1. InGaAs2 [I-42d]: HSE06 hybrid DFT E_f -0.4 eV atom⁻¹
2. trigonal Ir2CoAl3 [P-3m1]: DFT (PBEsol) volume 13 Å³/atom